Simulation summary

Cu2 K1 Se2 (space group I4/mmm, No. 139) by rev-vdW-DF2 -> energy of formation -0.5 eV/atom
ordered K0.5Na0.5H (space group R-3m, No. 166) by r2SCAN -> energy of formation -0.3 eV/atom